Calculated properties

With r2SCAN meta-GGA, we obtain for ErNiIn in P-62m, no. 189 a DOS(E_F) of 0.83 per eV per atom.

With r2SCAN meta-GGA, we obtain for Y4Co2In5 in P2/m, no. 10 a DOS(E_F) of 0.52 per eV per atom.